DFT results

NiIr5 (space group P-6m2) by r2SCAN+rVV10 -> mean atomic volume 13.6 Å³ per atom
hexagonal PdAl₂ (space group P-62m) by PET-OMAD-S (machine-learned potential) -> mean atomic volume 14.9 Å³ per atom
orthorhombic TiNbZn (space group Imm2), lattice parameters set to TiNbAl values by HSE06 -> theoretical band gap 0.00 eV
rhombohedral Ir₄As₄TeSe₃ (space group R3) by PBEsol -> mh* (harmonic average over directions) 0.453 m₀, Hill-averaged shear modulus GH 101.9 GPa, E_Hill 254.6 GPa, maximum phonon frequency at Γ (simulation cell) 274.6 cm-1, ΔE_mix vs. P213 IrAsTe and P213 IrAsSe 20.52 meV atom⁻¹, νH 0.249
trigonal GeSi₄C₄Sn (space group P3m1) by HSE06 -> mean atomic volume 13.1 Å³ per atom
trigonal Al₃B₃P₄As₂ (space group P3m1) by PET-OMAD-S (machine-learned potential) -> C44 48.82 GPa, νH 0.266, empirical Vickers hardness estimate 8.306 GPa, longitudinal wave speed cL in a polycrystal 7.290 km s⁻¹, polycrystalline transverse sound velocity 4.114 km s⁻¹, ΘD (elastic) 535.4 K
trigonal RbK₂Nb₃O₉ (space group P3m1) by r2SCANh -> theoretical band gap 3.59 eV
CsRbHOCl (space group P1), +1.5% biaxial strain in the (001) plane by GW (G0W0@HSE06) -> theoretical band gap 6.02 eV